When a Zn atom (neighbours O at 1.95, 2.02 and 2.05 Å; H at 1.62 Å; nearest metal Zn at 3.09 Å; 1.62 Å from the defect) at two interstitial H from a split H2 (charge 0; as one H on metal and a hydroxyl; the metals nearest to either H are Zn at 1.6 Å, Zn at 2.4 Å, Zn at 2.5 Å, In at 2.6 Å and In at 2.7 Å) in amorphous InZnO_x (In/Zn = 1/5) is calculated with LAK on r²SCAN geometries (remark: such values missed their lab check; a learned potential made the glass; includes a lasting rearrangement of the glass), the nuclear quadrupole coupling constant C_Q of ⁶⁷Zn is -23.7 MHz and the quadrupolar asymmetry is 0.86.
When a Zn atom (bonded to 4 O; 3.99 Å from the defect) at interstitial H (charge -1; as H on metal; nearest metals Zn at 1.7 Å, Zn at 2.0 Å, In at 2.0 Å, In at 2.8 Å and Zn at 3.3 Å) in amorphous InZnO_x (In/Zn = 1/2) is calculated with LAK on r²SCAN geometries (remark: such values missed their lab check; a learned potential made the glass; it may ionize in a larger cell; usually not the lowest form at this charge; the sign means little, as η is near 1), the nuclear quadrupole coupling constant C_Q of ⁶⁷Zn is 19.8 MHz.
We ran LAK on r²SCAN geometries on a Zn atom (bonded to 4 O; to 5 O without the defect; 2.61 Å from the defect) at an O vacancy with one H 2.3 Å away (charge -1; as H on metal; the missing O was bonded to 1 Ga and 3 Zn; the metals nearest to the vacant site are Ga at 1.5 Å, Zn at 1.7 Å, Zn at 1.7 Å, Zn at 2.6 Å and In at 3.4 Å) in a-InGaZnO (In:Ga:Zn = 1:3:6) (remark: such values missed their lab check; a learned potential made the glass; metals trap two of the electrons, and in HSE06 such forms are almost never as stable as charge +1) and found that its nuclear quadrupole coupling constant C_Q of ⁶⁷Zn is 17.2 MHz.
When a Zn atom (bonded to 4 O at 1.99 to 2.05 Å) in amorphous GaZnO_x (Ga/Zn = 1/5) (pristine, quenched model 7) is calculated with HSE06 on r²SCAN geometries (remark: such values missed their lab check; a learned potential made the glass), the nuclear quadrupole coupling constant C_Q of ⁶⁷Zn is 30.1 MHz.
When a Zn atom (bonded to 4 O; 3.98 Å from the defect) at interstitial H (charge +1; as a hydroxyl; nearest metals Zn at 2.3 Å, Zn at 2.4 Å, In at 2.6 Å, In at 2.8 Å and In at 2.9 Å) in amorphous InZnO_x (In/Zn = 1/3) is calculated with LAK on r²SCAN geometries (remark: such values missed their lab check; a learned potential made the glass), the nuclear quadrupole coupling constant C_Q of ⁶⁷Zn is 24.4 MHz.
We ran HSE06 on r²SCAN geometries on a Zn atom (neighbours O at 1.95, 1.95 and 2.08 Å; H at 1.61 Å; nearest metal Zn at 2.72 Å; 1.61 Å from the defect) at interstitial H (charge -1; as H on metal; nearest metals Zn at 1.6 Å, Zn at 1.6 Å, In at 2.9 Å, In at 2.9 Å and In at 3.2 Å) in amorphous InZnO_x (In/Zn = 1/1) (remark: such values missed their lab check; a learned potential made the glass; usually not the lowest form at this charge; includes a lasting rearrangement of the glass; the sign means little, as η is near 1) and found that its nuclear quadrupole coupling constant C_Q of ⁶⁷Zn is 22.6 MHz and its quadrupolar asymmetry is 0.99.
When a Zn atom (bonded to 4 O; 2.78 Å from the defect) at interstitial H (charge -1; as H on metal; nearest metals Zn at 1.7 Å, Zn at 1.8 Å, Zn at 2.8 Å, Zn at 3.0 Å and In at 3.0 Å) in a-InGaZnO (In:Ga:Zn = 1:1:2) is calculated with HSE06 on r²SCAN geometries (remark: such values missed their lab check; a learned potential made the glass; usually not the lowest form at this charge; the sign means little, as η is near 1), the nuclear quadrupole coupling constant C_Q of ⁶⁷Zn is -17.5 MHz.
When a Zn atom (bonded to 3 O and 1 H; to 4 O without the defect; 1.98 Å from the defect) at an O vacancy holding two H (charge +2; as one H on metal and a hydroxyl; the missing O was bonded to 4 Zn; nearest metals Zn at 1.9 Å, Zn at 1.9 Å, Zn at 2.0 Å, Zn at 2.0 Å and Ga at 3.6 Å) in a-InGaZnO (In:Ga:Zn = 5:1:6) is calculated with HSE06 on r²SCAN geometries (remark: such values missed their lab check; a learned potential made the glass), the nuclear quadrupole coupling constant C_Q of ⁶⁷Zn is 31.3 MHz.
When a Zn atom (bonded to 4 O at 1.94 to 2.17 Å) in amorphous Ga-Zn oxide (Ga:Zn = 1:1) (defect-free, quenched sample 8) is calculated with r2SCAN (remark: such values missed their lab check; a learned potential made the glass), the nuclear quadrupole coupling constant C_Q of ⁶⁷Zn is 22.1 MHz and the quadrupolar asymmetry is 0.31.
When a Zn atom (bonded to 4 O; 3.03 Å from the defect) at interstitial H (charge -1; as H on metal; nearest metals Zn at 1.7 Å, In at 1.8 Å, Zn at 2.7 Å, Zn at 2.8 Å and Zn at 3.0 Å) in a-InGaZnO (In:Ga:Zn = 2:1:3) is calculated with LAK on r²SCAN geometries (remark: such values missed their lab check; a learned potential made the glass; usually not the lowest form at this charge; includes a lasting rearrangement of the glass; the sign means little, as η is near 1), the nuclear quadrupole coupling constant C_Q of ⁶⁷Zn is 17.2 MHz.
When a Zn atom (bonded to 5 O and 1 H; to 5 O without the defect; 1.86 Å from the defect) at an O vacancy holding two H (charge 0; as two H on metals; the missing O was bonded to 3 Ga and 1 Zn; nearest metals Ga at 1.7 Å, Ga at 2.0 Å, Ga at 2.4 Å, Zn at 2.7 Å and Ga at 3.5 Å) in a-InGaZnO (In:Ga:Zn = 1:4:1) is calculated with LAK on r²SCAN geometries (remark: such values missed their lab check; a learned potential made the glass), the nuclear quadrupole coupling constant C_Q of ⁶⁷Zn is -29.6 MHz.
We ran r2SCAN on a Zn atom (bonded to 4 O at 1.97 to 2.08 Å) in a-InGaZnO (In:Ga:Zn = 4:1:1) (pristine, quenched model 5) (remark: such values missed their lab check; a learned potential made the glass) and found that its nuclear quadrupole coupling constant C_Q of ⁶⁷Zn is -13.6 MHz and its quadrupolar asymmetry is 0.70.
We ran HSE06 on r²SCAN geometries on a Zn atom (bonded to 4 O at 1.92 to 2.03 Å) in amorphous GaZnO_x (Ga/Zn = 1/2) (pristine, quenched model 6) (remark: such values missed their lab check; a learned potential made the glass) and found that its nuclear quadrupole coupling constant C_Q of ⁶⁷Zn is 17.8 MHz.
We ran r2SCAN on a Zn atom (bonded to 5 O; to 4 O without the defect; 2.67 Å from the defect) at interstitial H (charge -1; as a hydroxyl; nearest metals Ga at 2.3 Å, Ga at 2.5 Å, Ga at 2.6 Å, Zn at 2.7 Å and Ga at 2.9 Å) in amorphous GaZnO_x (Ga/Zn = 5/1) (remark: such values missed their lab check; a learned potential made the glass; metals trap two of the electrons) and found that its nuclear quadrupole coupling constant C_Q of ⁶⁷Zn is 21.2 MHz and its quadrupolar asymmetry is 0.68.